{"formula": "Rh replacing one Pd atom in isolated 1L pentagonal PdS2", "xc": "r2SCAN+rVV10+SOC", "remark": "such values missed their lab check", "ε(0/+) − Ev [eV]": -0.43, "Ec − ε(0/+) [eV]": 1.84, "(+1/0) transition level referenced to vacuum [eV]": -6.18, "ε(−/0) − Ev [eV]": 1.15, "Ec − ε(−/0) [eV]": 0.27, "(0/-1) transition level referenced to vacuum [eV]": -4.60}
{"formula": "amorphous Ga-Zn oxide (Ga:Zn = 5:1)", "case": "O atom (bonded to 2 Ga and 1 Zn; 2.60 Å from the defect) at an O vacancy holding one H (charge -1; as H on metal; the missing O was bonded to 3 Ga; nearest metals Ga at 1.5 Å, Ga at 1.7 Å, Ga at 2.1 Å, Ga at 3.2 Å and Ga at 3.4 Å)", "xc": "LAK on r2SCAN geometries", "remark": "such values missed their lab check; a learned potential made the glass; metals trap two of the electrons, and in HSE06 such forms are almost never as stable as charge +1", "¹⁷O quadrupolar coupling constant C_Q [MHz]": 5.05}
{"formula": "unsupported (001) nanosheet comprising 2 cationic layers of orthorhombic Pca21-HfO2", "case": "polar direction c, per 26 Å² cell the positive surface gains 1 F⁻ and the negative has 1 O exchanged for 1 F, face signs follow the as-cut polarization", "xc": "PBEsol on r2SCAN+rVV10 geometries", "remark": "not checked against measurements; the film left that phase as it relaxed, and what it became depends on the search; rough, as the bare film leaves this phase", "energy change relative to the clean slab per surface charge pair added, with HF uptake and H2O release (negative if favourable) [eV]": -1.676}
{"formula": "the gas-phase reaction MoO2Br2 + SiH(OSiH3)3 → MoH(O)2Br + SiBr(OSiH3)3", "case": "second reactant: a molecular model of a hydride; surface modeled: silica", "xc": "ωB97M-V//ωB97X-D3(BJ)", "remark": "not checked against measurements", "298 K activation enthalpy for the singlet channel measured from the separated-reactant asymptote [kJ mol⁻¹]": 97.6}
{"formula": "t-Hf0.5Zr0.5O2 (100) slab in vacuum (P42/nmc, 8 cation layers)", "case": "bare slab biaxially strained by -1.5%, Hf and Zr on alternating cation planes, indices based on a 3.6 × 3.6 × 5.2 Å unit cell", "xc": "LDA on r2SCAN+rVV10 geometries", "remark": "not checked against measurements; the film left that phase as it relaxed, and what it became depends on the search", "slab excess energy over the equally strained bulk, divided by the combined area of both faces [J/m²]": 1.495, "energy difference ΔE relative to the undeformed monoclinic (P21/c) bulk crystal [meV per cation]": 495.1, "magnitude of the vacuum-level offset between the two faces [eV]": 0.00}
{"formula": "reaction AlH(acac)* → Al(acac)* + H* on Ru(0001)", "case": "acac: acetylacetonate", "xc": "harmonic transition-state theory on optB88-vdW//rev-vdW-DF2", "remark": "the same calculation in rev-vdW-DF2 missed its lab check on barriers", "log10(k1/s⁻¹), forward step, T = 200 °C": 12.0, "log10(k1/s⁻¹), forward step, T = 300 °C": 11.8, "log10(k1/s⁻¹), forward step, T = 400 °C": 11.7, "lg(k_rev/s⁻¹) at 300 °C, site-normalised, unit coverages": 13.1}
{"formula": "gaseous ZrCp2", "case": "name: bis(cyclopentadienyl)zirconium", "xc": "ωB97M-V//ωB97X-D3(BJ)", "energy of the relaxed cation relative to the cation at the neutral geometry [eV]": -0.11, "energy change on structural relaxation of the anion after vertical electron attachment [eV]": -0.03}
{"formula": "amorphous InGaZnO4", "case": "Ga atom (neighbours O at 1.88, 1.89, 2.08 and 2.22 Å; H at 1.54 Å; nearest metal Zn at 2.90 Å; 1.54 Å from the defect) at interstitial H (charge -1; as H on metal; nearest metals Ga at 1.5 Å, Zn at 2.3 Å, Ga at 2.5 Å, Ga at 2.9 Å and Zn at 3.0 Å)", "xc": "r2SCAN meta-GGA", "remark": "not checked against measurements; a learned potential made the glass; the structure isn't a minimum in HSE06; usually not the lowest form at this charge; without the cell's charged background, about 0.2 eV higher per unit of positive charge; with the core hole its sign may differ", "initial-state ΔBE(Ga 1s) vs. the Ga mean in the defect-free film [eV]": -0.04, "initial-state ΔBE(Ga 1s) vs. the same atom without the defect [eV]": -0.04}
{"formula": "a-Al2O3 (7.2 F/nm²)", "case": "surface F atom (bonded to Al, and to In of the adsorbate; 0.1 Å below the adsorbate-free surface's top heavy atom; one of 2 alike) beside reacted InMe3 (split into C2H6In (on F) and CH3 (on Al)), surface concentration Γ = 0.90 nm⁻²", "xc": "r2SCAN on r2SCAN+rVV10 geometries", "remark": "one small patch, and a learned potential made the glass; the surface is metastable, as it has a lower form; other products may be lower", "atoms-in-molecules (AIM) charge on F in the ground state [e]": -0.84, "Bader charge of F with the core hole (hole charge included) [e]": -0.03, "range (max − min) of F 1s shifts over like atoms in the initial-state approximation [eV]": 0.26}
{"formula": "hydroxylated β-Ga2O3(010) with a terminal-OH coverage of 5.8 per nm² and a bridging-OH coverage of 5.8 per nm²", "case": "reaction O-H* + Hf(NMe2)4 → O-Hf(NMe2)3* + HNMe2 (first ligand exchange), 1.37 nm² slab cell", "xc": "HSE06-D3(BJ)//r2SCAN+rVV10", "remark": "not checked against measurements", "reaction energy ΔE, separated reactants → separated products, at the most favorable site found [eV]": -2.35}
{"formula": "4-atom Mo cluster on the bare α-MoO3(010) surface", "case": "minimum-energy configuration found, non-reacted with the surface", "xc": "rev-vdW-DF2", "remark": "the same calculation in r2SCAN+rVV10 missed its lab check; an atom lies within the surface; a larger cell may hold a lower, longer shape", "energy gain per atom on clustering of isolated adatoms (positive if clustering is favorable) [eV]": 0.35, "energy to remove one atom from the cluster as an isolated adatom [eV]": 0.26, "formation energy per atom relative to the bulk metal [eV]": 0.98, "E_bind per atom, free-atom reference (positive = stable) [eV]": 5.78, "splitting energy into 2-atom + 2-atom adsorbed clusters [eV]": -1.07}
{"formula": "N occupying the oxygen site in amorphous 2:1:3 In-Ga-Zn oxide", "case": "threefold O site in the pristine host, with Zn at 1.89 Å and In at 2.05 and 2.12 Å", "xc": "DD-PBE0", "remark": "a learned potential made the glass; not checked against measurements, and a related check on crystals missed; a single hole may be bound too weakly; one site in one model", "Ec − ε(0/+) [eV]": 0.78, "Ec − ε(−/0) [eV]": 0.27, "ε(0/+) − Ev [eV]": 2.02, "ε(−/0) − Ev [eV]": 2.54}
{"formula": "gas-phase dipolar dissociation e⁻ + FeH(CO)4 → FeH(CO)3⁻ + CO⁺ + e⁻", "xc": "ωB97M-V//ωB97X-D3(BJ)", "remark": "not checked against measurements; the double hybrid and the other functionals disagree; a ground state's spin is unsure", "Eth (thermochemical, 0 K) [eV]": 13.87}
{"formula": "orthorhombic TiSi2", "sg": "Fddd", "case": "Cl_i, lattice parameters ordered a < b < c", "xc": "r2SCAN + defect scattering theory", "remark": "not checked against measurements; a host atom left its site as it relaxed", "Δρ0,avg/c in the dilute limit [μΩ cm per at.%]": 31.0, "a-axis residual resistivity per atomic percent in the dilute limit [μΩ cm per at.%]": 28.6, "b-axis residual resistivity per atomic percent in the dilute limit [μΩ cm per at.%]": 31.9, "c-axis residual resistivity per atomic percent in the dilute limit [μΩ cm per at.%]": 32.5}
{"formula": "formation of C3H5⁻ (allyl anion) and neutral Co by DEA to gaseous Co(allyl)", "xc": "ωB97M-V//ωB97X-D3(BJ)", "remark": "not checked against measurements", "Eth (thermochemical, 0 K) [eV]": 1.48}
{"formula": "amorphous Si3N4", "case": "reaction Si-N + H2 → Si-H + H-N of one molecule with one Si-N bond, lowest found in a search over such bonds", "xc": "rev-vdW-DF2 on r2SCAN+rVV10 geometries", "remark": "barely checked against measurements; a learned potential made the glass; probably about 0.2 eV too low, to judge by coupled cluster on molecules", "barrier height ΔE‡ relative to the infinitely separated molecule and glass [eV]": 1.58}
{"formula": "bixbyite In2O3", "case": "N_O–W_In, +2 charge state, on the indium site with 6 oxygen neighbors between 2.13 and 2.23 Å", "xc": "r2SCAN meta-GGA", "net Bader charge of one oxygen atom located 2.1 Å from the centre of the defect [e]": -1.22, "Bader charge of one O atom 2.3 Å from the defect center (lower value of the 2 types at that distance) [e]": -1.28, "Bader charge of one O atom 2.3 Å from the defect center (higher value of the 2 types at that distance) [e]": -1.21, "net Bader charge of one oxygen atom located 2.4 Å from the centre of the defect [e]": -1.21, "net Bader charge of one indium atom located 2.8 Å from the centre of the defect [e]": 1.92, "In Bader charge (mean of 2 atoms, 3.0 Å from defect centre) [e]": 1.92}
{"formula": "In-Ga-Zn oxide (amorphous, 5:1:6 metal atomic ratio)", "case": "O atom (bonded to 3 In and 1 Zn at 2.02 to 2.23 Å), non-defective cell, melt-quench realization 1", "xc": "LAK on r2SCAN geometries", "remark": "such values missed their lab check; a learned potential made the glass", "¹⁷O quadrupolar coupling constant C_Q [MHz]": 2.01}
{"formula": "non-crystalline SiO2 carrying 4.1 Si-CH3 moieties per nm²", "case": "etch step (*O)3Si(CH3) + HF(g) + HF(g) → (*O)3SiF + CH4(g) + HF(g) (HF replacing CH3, with a second HF as the proton's relay), four-coordinate Si site, Si-O = 1.61/1.64/1.66 Å and Si-C = 1.84 Å in the initial state, 1.84 Å bond dissociates, 1.45 nm² periodic cell", "xc": "HSE06-D3(BJ)//r2SCAN+rVV10 with a CCSD(T) cluster correction", "remark": "not checked against measurements; one patch of a glass that a learned potential made; one site of one small amorphous model", "simultaneous adsorption energy of both reactant molecules (below zero when bound) [eV]": -0.80}
{"formula": "Si3N4 on the polar faces of GaN", "case": "N vacancy (charge -1; 5.1 Å into the amorphous Si3N4 from the interface at the Ga face (0001) of GaN; nearest its centre are Si at 1.4 Å, Si at 1.9 Å and N at 2.6 Å) in a stack", "xc": "PBEsol on HSE06 geometries", "remark": "atoms' shifts narrowly missed their lab check; one small model of the interface; includes a wider rearrangement of the stack", "change in initial-state Si 2p binding energy caused by the defect at one atom 1.4 Å from its centre [eV]": -2.23, "change in initial-state Si 2p binding energy caused by the defect at one atom 1.9 Å from its centre [eV]": -0.93, "change in initial-state N 1s binding energy caused by the defect at one atom 2.6 Å from its centre [eV]": -0.74, "change in initial-state N 1s binding energy caused by the defect at one atom 2.8 Å from its centre [eV]": -2.11, "change in initial-state N 1s binding energy caused by the defect at one atom 2.9 Å from its centre [eV]": 0.41, "change in initial-state N 1s binding energy caused by the defect at one atom 3.0 Å from its centre [eV]": -0.52}
{"formula": "Zr + Cd system (two neutral atoms in free space)", "case": "lowest state found, referenced to the free atoms", "xc": "scalar-relativistic MP2", "remark": "not checked against measurements", "interaction energy at a separation of 2.8 Å [eV]": -0.044}
{"formula": "pristine W(110)", "case": "one impact of a neutral 25 eV F atom, at normal incidence, aiming point 0.1 Å from the highest W atom, line of incidence 0.10 Å from surface W and 1.48 Å from W at a depth of 2.1 Å, substrate at 0 K, when the force on the projectile peaks", "xc": "RPBE on r2SCAN geometries", "remark": "not checked against measurements; the pseudopotentials make the closest collision's repulsion too high; one trajectory, not a mean", "potential energy relative to the slab at rest and the projectile at infinity [eV]": 23.80}
{"formula": "dissociation step *Al(CH3)Cl → *AlCl + *CH3 on the (111) facet of Rh", "xc": "optB88-vdW//rev-vdW-DF2", "remark": "the same calculation in rev-vdW-DF2 missed its lab check", "forward barrier Ea,fwd, referenced to the adsorbed reactant [eV]": 0.19}
{"formula": "a-Ta2O5 (4.7 OH/nm²)", "case": "reaction O-H* + Ru(C6H6)(chd) → O-Ru(chd)(C6H6·H)* (Ru(C6H6)(chd) = (benzene)(1,3-cyclohexadiene)ruthenium), lateral cell area: 1.27 nm²", "xc": "ωB97M-V//r2SCAN+rVV10", "remark": "not checked against measurements; one patch of a glass that a learned potential made; the slab has a lower form", "reaction energy from the separated reactants to the adsorbed products, with the surface annealed [eV]": -0.61}
{"formula": "B + Al system (two neutral atoms in free space)", "case": "lowest state found, E_int/Vnn, with Vnn the nuclear repulsion energy", "xc": "scalar-relativistic r2SCAN", "remark": "not checked against measurements", "screening function Φ(R = 0.7 Å)": 0.0564, "screening function Φ(R = 0.8 Å)": 0.0425, "screening function Φ(R = 0.9 Å)": 0.0329, "screening function Φ(R = 1 Å)": 0.0255, "screening function Φ(R = 1.1 Å)": 0.0193, "screening function Φ(R = 1.2 Å)": 0.0140}
{"formula": "gas-phase ion-pair formation e⁻ + AlF3(NCMe) → AlF3⁻ + MeCN⁺ + e⁻", "case": "NCMe: acetonitrile", "xc": "CCSD(T)//ωB97X-D3(BJ)", "remark": "not checked against measurements", "Eth (thermochemical, 0 K) [eV]": 12.55}
{"formula": "fourth transition state in the aqueous cleavage of the Ge-Sn bond of Ge(OH)3-SnH3 (a cluster model of GeSn) by F⁻", "case": "3 further explicit waters, etchant at 1 mol/L, associative path; at this point: H transfer", "xc": "ωB97M-V/SMD//B3LYP-D4", "central Ge atomic charge (IAO) [e]": 1.76, "leaving Sn atom charge (IAO) [e]": 0.17}
{"formula": "hydroxylated monoclinic ZrO2(-111), with 4.5 bridging OH per nm²", "case": "reaction [C2H3O2]* + Zr(NMe2)4 → NMe2* + [C2H3O2]Zr(NMe2)3* (Zr(NMe2)4 = tetrakis(dimethylamido)zirconium) at a full inhibitor layer of acetic acid (bound by AcOH + OH* → C2H3O2* + H2O; 4.5 per nm²), less one molecule per cell,, 1.33 nm² cell, gas at 10 Pa", "xc": "transition-state theory on r2SCAN+rVV10", "remark": "not checked against measurements; from a constrained structure, not a true saddle; in the adsorbed product the ligand only bridges to the surface; the constraint may raise the top; the product can fall back, so it assumes a further step that takes 1 s; with estimated vibrations", "log10(net TOF / s⁻¹) at 150 °C, without competing reactions": -13.5, "log10(net TOF / s⁻¹) at 250 °C, without competing reactions": -15.0, "log10(net TOF / s⁻¹) at 350 °C, without competing reactions": -16.0}
{"formula": "sphalerite ZnTe", "case": "C_i", "xc": "DD-RSH-CAM", "remark": "a lower state may be missing; this method missed its lab check on levels", "E_ZPL (hole capture, initial charge -1) [eV]": 1.51, "relaxation energy for hole capture in charge state -1 [eV]": 0.44, "⟨ħω⟩ (h⁺ capture, initial q = -1) [meV]": 35, "classical barrier for nonradiative hole capture in charge state -1 [eV]": 0.64, "emission peak energy for radiative hole capture in charge state -1 [eV]": 1.06, "emission FWHM at room temperature for hole capture in charge state -1 [eV]": 0.38}
{"formula": "cubic Cu", "sg": "Fm-3m", "case": "migration of the Al_Cu–V_Cu pair, path: the lowest for long-range travel", "xc": "RPBE", "activation barrier for hopping [eV]": 0.65}
{"formula": "P42/mnm phase of SnO2 in which molybdenum substitutes for 2.08% of the tin atoms (5.7×10²⁰ dopants per cm³)", "case": "host at its undoped r2SCAN lattice constants, with an ordered array of neutral impurities", "xc": "r2SCAN meta-GGA", "remark": "not checked against measurements", "mean normal strain (εxx + εyy + εzz)/3 on freeing the cell [%]": -0.020, "strain along the c axis if the cell were allowed to relax [%]": 0.024, "eigenstrain perpendicular to the c axis [%]": -0.042, "lattice strain Δa/a0 normalised by the number of dopant atoms per unit volume [Å^3]": -0.35, "computed lattice-strain component of ΔEg upon doping [eV]": 0.005}
{"formula": "wurtzite GaN", "case": "Ru_Ga", "xc": "HSE06 hybrid DFT", "nearest-neighbour Ru–N distance, charge state -1 [Å]": 2.12, "Δr(Ru) from the lattice site, q = -1 [Å]": 0.08}